Formula  Symmetry  Theory  ΔH_mix relative to In4GaPAs4 (Imm2) and In4GaNAs4 (Imm2) [meV atom⁻¹]
monoclinic In8Ga2PNAs8  No. 5  DFT (PBEsol)  -9.166